First-principles data

trigonal La₂O₃(0001)/GaGeTe(0001)
functional: r2SCAN+rVV10
work of separation (WoS): 0.398 J/m²
minimum distance across the interface d_min: 3.57 Å
interfacial dipole: 0.147 eV

Ca₂Ge(001)/AgI(111)B, lattice match 2
functional: r2SCAN+rVV10
work of separation (WoS): 1.46 J/m²
minimum distance across the interface d_min: 2.66 Å
interfacial dipole: -2.32 eV